amorphous InGaZnO4 of low density (5.24 g/cm³), Ga atom (neighbours O at 1.89, 1.92 and 2.02 Å; H at 1.53 Å; nearest metal In at 3.04 Å; 1.53 Å from the defect) at interstitial H (charge -1; as H on metal; nearest metals Ga at 1.5 Å, Ga at 2.8 Å, Zn at 3.0 Å, Ga at 3.1 Å and Zn at 3.7 Å) | r2SCAN meta-GGA (remark: not checked against measurements; a learned potential made the glass; usually not the lowest form at this charge; without the cell's charged background, about 0.2 eV higher per unit of positive charge; with the core hole its sign may differ) | initial-state Ga 1s core-level shift (CLS) from the mean Ga binding energy in the defect-free film: 0.27 eV | initial-state Ga 1s core-level binding energy shift relative to the same atom in the defect-free structure: -0.12 eV
dried a-SiO2 with strained, exposed Si atoms and 1.4 free OH groups per nm², reacted Ta(NMe2)5 (split into C8H24N4Ta (on O) and C2H6N (on Si)), surface coverage 0.69 nm⁻² | r2SCAN on r2SCAN+rVV10 geometries (remark: one small patch, and a learned potential made the glass; the surface is metastable, as it has a lower form; other products may be lower) | E_vac(with adsorbate) − E_vac(without adsorbate): -0.93 eV